Calculated properties

compound, space group, method, vibrational free energy (50 K) [meV/atom], vibrational free energy (100 K) [meV/atom], vibrational free energy (200 K) [meV/atom], vibrational free energy (298 K) [meV/atom], vibrational free energy (600 K) [meV/atom], vibrational free energy (1000 K) [meV/atom]
h-yttrium manganate, P63cm, r2SCAN+U, 64, 63, 55, 40, -44, -210
MgMnIn4S8, R3m, r²SCAN, 36, 33, 16, -11, -137, -362